With r2SCAN, we obtain for HfSn2O6 in P-31m (+2.4% uniaxial strain along [0001]) (remark: without LO-TO splitting) a top optical phonon of 717 cm-1.
With PBEsol, we obtain for Hg2GeSiAs4 in #82 (+1% [001] uniaxial strain) (remark: without LO-TO splitting) a top optical phonon of 359 cm-1.
With r2SCAN, we obtain for TiHg in #51 (remark: without LO-TO splitting) a top optical phonon of 231 cm-1.
With PET-OMat-S (machine-learned potential), we obtain for Zr2TiVN4 in P3m1 (remark: without LO-TO splitting) a top optical phonon of 672 cm-1.
Calculations on PtPdSi4 in #123 (5 GPa) with r2SCAN (remark: without LO-TO splitting) yield a top optical phonon of 404 cm-1.
Calculations on ZrCoNi4 in #216 (2.5 GPa) with PBEsol (remark: without LO-TO splitting) yield a top optical phonon of 421 cm-1.
Calculations on La6Sb3Se2S in C2/m (+3% uniaxial strain along [010]) with CHGNet 0.3.0 (machine-learned potential) (remark: without LO-TO splitting) yield a top optical phonon of 175 cm-1.
Calculations on Cd3Hg2Zn3S8 in #156 (4.5 GPa) with PBEsol (remark: without LO-TO splitting) yield a top optical phonon of 361 cm-1.